Simulation summary

MACE-MPA-0 (machine-learned potential) predicts that AuHfZn₄ [P6/mmm] has a lowest optical phonon at the zone centre (negative if imaginary) of 62.67 cm⁻¹.
r²SCAN+SOC predicts that Ni2In-type FeGeMn has a net magnetic moment of 1.95 μB/atom.